[DFT-r2SCAN] tetragonal LaSn₂Pb (space group #123): density of states N(E) averaged over approximately E_F ± 0.4 eV = 0.551 states/eV per atom
[MS2] TaWMoN3 (space group R3), neutral Mo-on-Ta antisite, 24-atom cell: density of states N(E) averaged over approximately E_F ± 0.4 eV = 0.488 states/eV per atom
[DFT-r2SCAN] Co4AlSiO8 (space group F-43m): density of states N(E) averaged over approximately E_F ± 0.4 eV = 0.413 states/eV per atom, spin polarisation in the vicinity of the Fermi level = -99.95 %, maximum local spin moment = 2.789 μ_B
[DFT-PBEsol] orthorhombic NbWCN (space group #25): density of states N(E) averaged over approximately E_F ± 0.4 eV = 0.121 states/eV per atom
[DFT-PBE] orthorhombic NbCrP (space group #62), chromium-site manganese, 1/8 substitution: density of states N(E) averaged over approximately E_F ± 0.4 eV = 0.747 states/eV per atom, spin polarisation in the vicinity of the Fermi level = 10.02 %, net spin magnetization integrated over the cell = 11.65 μ_B, maximum local spin moment = 1.809 μ_B
[DFT-PBE] ZnSnAs2 (space group R3m), Se substituting for As (next to 1 Sn and 3 Zn), 12.5% Se (remark: doubtful): density of states N(E) averaged over approximately E_F ± 0.4 eV = 0.174 states/eV per atom
[PBE+D3(BJ)] hexagonal SbNbS₄ (space group #187) (remark: doubtful): density of states N(E) averaged over approximately E_F ± 0.4 eV = 0.565 states/eV per atom
[DFT-PBEsol] rhombohedral In₄Ga₄SbAs₃Bi₄ (space group #160): density of states N(E) averaged over approximately E_F ± 0.4 eV = 0.148 states/eV per atom, energy of mixing ΔE_mix (reference states: InGaSbBi and InGaAsBi, both in space group R3m) = -2.212 meV per atom
[r²SCAN+rVV10] trigonal NbSeTe (space group #164), selenium-site antimony, 1/8 substitution: density of states N(E) averaged over approximately E_F ± 0.4 eV = 0.632 states/eV per atom
[optB88-vdW] rhombohedral TiAl₂GaO₆ (space group #146): density of states N(E) averaged over approximately E_F ± 0.4 eV = 0.324 states/eV per atom, spin polarisation in the vicinity of the Fermi level = 98.37 %, maximum local spin moment = 0.865 μ_B
[DFT-PBE] Ti₃TeS₂Se₃, 2D sheet: density of states N(E) averaged over approximately E_F ± 0.4 eV = 0.312 states/eV per atom
[AM05] monoclinic TaNbW₂ (space group #10), tantalum-site zirconium, x_Zr = 12.5%: density of states N(E) averaged over approximately E_F ± 0.4 eV = 0.691 states/eV per atom